DFT results

Formula & Symmetry & Case & Theory & Remark & Result \\
\hline
rhombohedral AgCo$_{2}$Cu & R3m, rhombohedral & - & r2SCAN & - & E$_{form}$ 0.22 eV per atom \\
tetragonal Na$_{2}$NiO$_{2}$Rb & I4/mmm, tetragonal & (100) face, 9.3 Å film & r2SCAN & - & magnetic moment 0.17 μB per atom \\
triclinic BaF$_{12}$Rh$_{2}$ & P$\bar{1}$, triclinic & - & HISS & doubtful & theoretical widest gap in the density of states around E$_{F}$ 3.079 eV \\
trigonal Al$_{3}$CuY$_{2}$ & P3m1, trigonal & - & r2SCAN+D3(BJ)-ATM & - & average volume per atom 20.4 Å^3/atom \\